We ran r2SCAN+rVV10 on orthorhombic Ga2Sn2O5 (No. 66) and found that its volume is 15.2 Å^3/atom.
We ran DFT (r2SCAN) on Mo5Si2 (I41/amd) and found that its volume is 15.1 Å^3/atom.
We ran r2SCAN+U on orthorhombic Y2AgNiO5 (No. 57) and found that its volume is 14.5 Å^3/atom.
When tetragonal Mg4SnB2 (No. 139) is calculated with DFT (r2SCAN), the volume is 20.4 Å^3/atom.